Computed values

crystal, symmetry, system, method, remark, result
the reaction Ru(EtCp)2* + H* → Ru(EtCp)* + EtCpH* on Ru(0001) precovered with 5.0 H per nm², -, "1.59 nm² cell, EtCpH: 1-ethylcyclopentadiene", harmonic transition-state theory on RPBE//rev-vdW-DF2, "the search may have missed a lower arrangement of the layer; only an estimate, as no saddle converged; may be too fast, as any rise to the separated fragments isn't counted", base-10 logarithm of the per-site forward rate constant in s⁻¹ at 200 °C and unit coverages -10.5; base-10 logarithm of the per-site forward rate constant in s⁻¹ at 300 °C and unit coverages -6.5; base-10 logarithm of the per-site forward rate constant in s⁻¹ at 400 °C and unit coverages -3.7
a 2-atom Pt cluster on monolayer WS2, -, "lowest form found, unreacted with the surface", rev-vdW-DF2, the same calculation in r2SCAN+rVV10 missed its lab check; the program warned about an electronic state, "per-atom atomization energy of the supported cluster, to free atoms and the bare surface 3.05 eV"
atomic silicon adsorbed on the Al–Co-terminated (110) surface of CoAl, -, "silicon in the energetically favored site, area density 1.5 nm⁻²", rev-vdW-DF2, "this method missed its lab check on pure metals; metastable, as a structure with a displaced host atom lies lower", "adsorption energy (Si taken from solid Si, negative if exothermic) -0.47 eV"
"p(2×2)-O/Ir(111) (0.25 ML, fcc hollow)", -, "reacted acetic acid (split into C2H3O (on Ir and O) and OH (on Ir)), θ = 0.98 nm⁻²", r2SCAN on r2SCAN+rVV10 geometries, other products may be lower, electron work function (EWF) with adsorbate 5.08 eV
amorphous gallium-zinc oxide (2:1 Ga:Zn), -, "Ga atom (bonded to 5 O; 3.88 Å from the defect) at an O vacancy (charge 0; the missing O was bonded to 3 Ga; nearest metals Ga at 1.4 Å, Ga at 1.6 Å, Ga at 2.3 Å, Zn at 3.2 Å and Ga at 3.3 Å)", r²SCAN, not checked against measurements; a learned potential made the glass; with the core hole its sign may differ, initial-state gallium 1s core-electron binding energy minus its mean value in the film without defects 0.04 eV; initial-state Ga 1s core-level binding energy shift relative to the same atom in the defect-free structure 0.09 eV
methylated silica glass (SiCOH) with equal numbers of methyl groups and Si atoms (simulation cell Si₂₂C₂₂O₃₃H₆₆), -, "reaction Si-CH3 + H2 → Si-H + CH4 of one molecule with one Si-CH3 bond, scission of one 1.85 Å bond chosen for its low-lying transition state, with 2 O and 2 C around the attacked silicon and 3 H and 1 Si around the leaving carbon, whose other bonds lie 111°, 111° and 113° from it", r2SCAN on r2SCAN+rVV10 geometries, not checked against measurements; the glass is a bond-switching model, energy of the pre-reaction complex relative to the gas-phase molecule and the bare glass 0.00 eV
trigonal yttrium oxide fluoride, -, "Ru atom occupying an Y lattice site, at the chemical-potential limit giving the lowest formation energy, Δμ(Ru) = 0 eV, Δμ(Y) = -7.19 eV (elemental references)", r2SCAN with HSE06 band edges, not checked against measurements, "formation energy (charge -3, Fermi level at VBM) 16.15 eV; formation energy ΔEf with the Fermi level at the center of the bandgap 2.72 eV"
"H solute occupying an interstitial site at a Σ75 (3 4̄ 0)/(2 1̄1 10) asymmetric boundary in bcc Mo, θ = 52.2°", -, "rank 24 among 210 sites, lowest MLIP energy first, solute density 0.67 nm⁻²", r²SCAN, -, d_min(H-Mo) 1.91 Å; Bader charge qB of the H impurity -0.52 e; Voronoi volume of the hydrogen solute atom 10.9 Å^3
lead zirconate titanate 50/50, R3m, Mo atom occupying a Ti lattice site, HSE06, -, zero-phonon line for hole capture in charge state +1 2.13 eV; lattice relaxation energy for hole capture by the +1 charge state 0.95 eV; average phonon energy for hole capture in charge state +1 78 meV; classical barrier ΔEb for non-radiative hole capture in the +1 charge state 0.36 eV; peak emission energy Eem for hole capture at charge +1 (if radiative) 1.18 eV; FWHM at room temperature of the luminescence from hole capture by a centre of charge +1 0.67 eV
hydroxylated (0001) surface of wurtzite ZnO with 5.6 bridging OH groups per nm², -, "In atom (in CH4InO; bonded to O and C, and to 2 O of the surface) of the adsorbed product of the step O-InMe2* + H2O → O-InMe(OH)* + CH4 (earlier: InMe3 binds at O-H and loses Me as CH4), θ = 0.92 nm⁻²", r2SCAN ΔSCF on r2SCAN+rVV10 geometries, not checked against measurements; the slab has an unscreened polarization field; the product may have lower forms, In 3d5/2 binding energy shift relative to In bonded to 3 C in gas-phase trimethylindium -2.66 eV; initial-state part of the In 3d5/2 shift (relative to In bonded to 3 C in gaseous InMe3) -1.49 eV; final-state (screening) part of the In 3d5/2 shift (relative to In bonded to 3 C in gaseous InMe3) -1.17 eV
reaction Al(C₂H₅)₃Br* + TaBr₄* → Al(C₂H₅)₂Br* + Ta(C₂H₅)Br₄* on the Al-terminated Al₃Ta(110) surface, -, -, optB88-vdW//rev-vdW-DF2, "the same calculation in rev-vdW-DF2 missed its lab check; the barrier may be too low, as DFT didn't follow the whole path", barrier height from the separately adsorbed reactants 1.86 eV
shorted capacitor of wurtzite Al0.67Sc0.33N (0001) on Ti-ended TiN(111) and under Al(111), -, "8 cation planes thick, ordered alloy with zigzag chains of the rarer cation, rock-salt TiN and fcc Al strained to fit the film, abrupt single-domain model, polarized toward the top interface", TASK on r2SCAN+rVV10 geometries, the same calculation in HSE06 missed its lab check; the bottom electrode is strained by up to 5.6%, Φn (P pointing away from the interface) 0.86 eV; φBn at the interface where P points from the film into the electrode 1.50 eV; hole SBH at the interface on the tail side of the polarization vector 3.10 eV; depth of the valence-band maximum below the electrode Fermi level (P toward the interface) 2.46 eV
scission of the Ga-N bond in [Ga(OH)₃-NH₂]⁻ (a model cluster for GaN in alkaline media) by OH⁻ in aqueous solution, -, "3 extra explicit H2O, [etchant] = 1 M, hydrolysis pathway", ωB97M-V/C-PCM//B3LYP-D4, "this method missed its lab check; continuum solvation is poor at so high a charge; the metal has fewer neighbors than in many solids, so may react far more easily than its film; the metal may hold too few waters; ωB97M-V's barriers on metals are below measured ones", "overall free-energy barrier ΔG‡ (25 °C, largest climb from the reactants or any earlier minimum) 20.2 kJ/mol; log10 k (Eyring, per bond, k in s⁻¹, 25 °C, 1 M etchant) 9.3"
"SiO₂(101) (α-cristobalite, 4.9 F/nm²)", -, "etch step (*O)SiF3 + HF(g) → *OH + SiF4(g) (HF breaking the last Si-O back bond; once the site has reacted with 2 HF), computational cell spanning 1.63 nm² in the surface plane", HSE06-D3(BJ)//r2SCAN+rVV10 with a ωB97M-V cluster correction, not checked against measurements, binding energy of the reactant to the surface (negative if bound) -0.35 eV; energy of the separated products relative to the separated reactants -0.04 eV; reaction energy from separated reactants to adsorbed products -0.44 eV; desorption energy E_des of the volatile product 0.40 eV
the gas-phase reaction GaMe2(nBu) → GaHMe2 + C4H8, -, C4H8: 1-butene, CCSD(T)//PBE0-D3(BJ), not checked against measurements, ΔH_298K for the reaction 106.2 kJ/mol
otherwise bare GaAs(110), -, "reaction Ga(CH3)2* → GaCH3* + CH3* (decomposition of an adsorbed fragment; the group's CH3 moves to a surface Ga atom that is bonded to its site, and its Ga atom bonds to a surface As atom that is two bonds from its site) at two bonded surface atoms (Ga-CH3 and As-Ga(CH3)2), cell cross-section 1.35 nm² parallel to the surface", RPBE//r2SCAN+rVV10, not checked against measurements, energy of reaction 0.22 eV
HiPr-amd adsorbed on Al-terminated θ-CuAl2(001), -, "HiPr-amd: N,N'-diisopropylacetamidine", rev-vdW-DF2, this method missed its lab check on binding energies, Gibbs adsorption energy within the harmonic approximation at 200 °C and 10 Pa -0.20 eV; Gibbs adsorption energy within the harmonic approximation at 300 °C and 10 Pa 0.15 eV; Gibbs adsorption energy within the harmonic approximation at 400 °C and 10 Pa 0.48 eV
W(C₂H₄)₂(CO)₄ in solid form, -, "molecular crystal, space group Aea2, 2 formula units per primitive cell", r2SCAN+rVV10//rev-vdW-DF2, the same calculation in rev-vdW-DF2 missed its lab check on differences between like compounds; melting and decomposition are ignored, log10 vapour pressure (Pa) at -25 °C -1.4; log10 vapour pressure (Pa) at 25 °C 1.4; log10 vapour pressure (Pa) at 75 °C 3.4; T_sub at a vapor pressure of 1 Torr 314 K
CoH(PF₃)₄/Co(0001), -, -, rev-vdW-DF2, this method missed its lab check, "adsorption energy (negative values indicate binding) -0.56 eV; formation energy relative to Co(s), HF(g), PH₃(g) and H₂(g) -8.25 eV"
amorphous In-Ga oxide (In:Ga = 1:1), -, "O atom (bonded to 3 Ga; 3.64 Å from the defect) at interstitial H (charge -1; as a hydroxyl; nearest metals Ga at 2.4 Å, Ga at 2.4 Å, Ga at 2.6 Å, In at 2.9 Å and In at 3.1 Å)", r²SCAN, "not checked against measurements; a learned potential made the glass; it may ionize in a larger cell; metals trap two of the electrons, and in HSE06 such forms are almost never as stable as charge +1; includes a lasting rearrangement of the glass; without the cell's charged background, about 0.2 eV higher per unit of positive charge; with the core hole its sign may differ", initial-state oxygen 1s core-electron binding energy minus its mean value in the film without defects -0.31 eV; initial-state O 1s core-level binding energy shift relative to the same atom in the defect-free structure -0.09 eV
isolated neutral Ag–Cd atom pair, -, "lowest electronic state found, classical scattering, repulsive part of the potential, vs. center-of-mass energy", scalar-relativistic r2SCAN, not checked against measurements, MTCS at 100 eV 5.37 Å²; MTCS at 300 eV 3.44 Å²; MTCS at 1000 eV 1.91 Å²; MTCS at 3000 eV 1.05 Å²
the gas-phase reaction MoO2(NH2)2 → MoO2(NH2) + NH2, -, -, ωB97M(2)//PBE0-D3(BJ), not checked against measurements, ΔH_diss(298 K) of the bond 372.7 kJ/mol
Cu, Fm-3m, H trapped at a vacancy, RPBE on rescaled r2SCAN geometries, not checked against measurements, log10 of the vacancy concentration per host atom required to trap 50% of the H at 100 °C -3.9; log10 of the vacancy concentration per host atom required to trap 50% of the H at 400 °C -2.5; log10 of the vacancy concentration per host atom required to trap 50% of the H at 800 °C -1.9
gaseous WOF4(OMe2), -, name: (dimethyl ether)tetrafluorooxotungsten, ωB97M-V//ωB97X-D3(BJ), -, O 2p component of the MO emptied upon vertical ionization 65 %; H 1s component of the MO emptied upon vertical ionization 21 %; C 2p component of the MO emptied upon vertical ionization 10 %; rms radius of the hole orbital for vertical ionization 1.5 Å